trigonal WNbAl10 in #149, uniaxially strained by -3% along [0001] by PET-OMat-S (machine-learned potential) -> energy relative to the unstrained cell 9.584 meV/atom, uniaxial stress, positive in tension -6.360 GPa
trigonal ordered AlAs0.5Sb0.5 in #156 by GW (G0W0@PBE) -> calculated smallest direct gap 0.841 eV
monoclinic LiAg3Cl4 in #12, +3% (001) biaxial strain by PBE -> mean electron mass 0.31 m_e
Ga4NPAs2 in Aem2 by PET-OMAD-S+D3(BJ) (machine-learned potential) -> volume 18.1 Å³/atom
CaMgFeH6 in F-43m by PBEsol -> volume 8.2 Å³/atom
rhombohedral ordered EuIn0.5Al1.5 in #166 by MACE-MPA-0 (machine-learned potential) -> energy of formation -0.40 eV/atom
rhombohedral GaAlAsSb in #160 by PBE -> volume 27.0 Å³/atom
cubic BiPb2TaO6 in #225 by PET-OMat-S (machine-learned potential) -> volume 15.8 Å³/atom
NaMn4AgO8 in Pc by PBE+U -> net moment 1.00 μB/atom
cubic RbO4I in #216, P = 3 GPa by PBE (remark: doubtful) -> mean distance to the nearest neighbour 2.075 Å
tetragonal BaSrHf2O6 in #123, (001) biaxial strain, ε_∥ = +1.6%, ε_⊥ = 0 by vdW-DF-cx -> calculated band gap 3.42 eV
Pd4FePt3 in I4/mmm by r2SCAN (remark: doubtful) -> density of states at the Fermi level 1.060 states/eV per atom, spin polarisation near the Fermi level -39.66 %